Simulation summary

amorphous SiO2 with 4.1 F per nm², etch step (*O)SiF3 + HF(g) + HF(g) → *OH + HF(g) + SiF4(g) (HF breaking the last Si-O back bond, with a second HF as the proton's relay; once the site has reacted with 2 HF), at the Si that starts bonded to F at 1.56, F at 1.57, F at 1.57 and O at 1.60 Å, whose 1.60 Å bond breaks, 1.45 nm² cell
functional: r²SCAN+rVV10
remark: one edge is a state of the slab's back; one patch of a glass that a learned potential made; one site of one small amorphous model; the surface is metastable, as it has a lower form
highest occupied level of the slab (before the step, relative to vacuum): -8.70 eV
lowest unoccupied level of the slab (before the step, relative to vacuum): -2.14 eV
highest occupied level of the slab (after the step, with any gaseous product gone, relative to vacuum): -8.48 eV